GaN, Cd–Mn defect pair (Cd_Ga–Mn_Ga), charge 0, spin 3/2, about Cs symmetry, nucleus: Mn with 4 N at 1.79 to 1.94 Å, part of the defect and with the most spin by HSE06 hybrid DFT (remark: transition-metal guests' couplings missed their lab check; the orbital term is left out, and may be large) => principal ⁵⁵Mn hyperfine value (smallest in size) -28.7 MHz, principal ⁵⁵Mn hyperfine value (middle in size) -63.7 MHz, principal ⁵⁵Mn hyperfine value (largest in size) -173 MHz, core-polarization part of the isotropic ⁵⁵Mn hyperfine coupling -252 MHz
HfSiO₄ in I4₁/amd, Mn at the Hf position (Mn_Hf), charge -2, spin 5/2, about D2d symmetry, nucleus: Mn with 8 O at 2.17 to 2.42 Å, part of the defect and with the most spin by HSE06 hybrid DFT (remark: transition-metal guests' couplings missed their lab check; the orbital term is left out, and may be large) => principal ⁵⁵Mn hyperfine value (smallest in size) -174 MHz, principal ⁵⁵Mn hyperfine value (middle in size) -174 MHz, principal ⁵⁵Mn hyperfine value (largest in size) -178 MHz, core-polarization part of the isotropic ⁵⁵Mn hyperfine coupling -243 MHz
HfZrO₄ in Pc, Mn at the Hf position (Mn_Hf), polar orthorhombic phase, Hf and Zr in alternate (001) planes, charge 0, spin 3/2, about C1 symmetry, nucleus: Mn with 6 O at 1.85 to 2.06 Å, part of the defect and with the most spin by HSE06 hybrid DFT (remark: transition-metal guests' couplings missed their lab check; the orbital term is left out, and may be large) => principal ⁵⁵Mn hyperfine value (smallest in size) -111 MHz, principal ⁵⁵Mn hyperfine value (middle in size) -125 MHz, principal ⁵⁵Mn hyperfine value (largest in size) -135 MHz, core-polarization part of the isotropic ⁵⁵Mn hyperfine coupling -265 MHz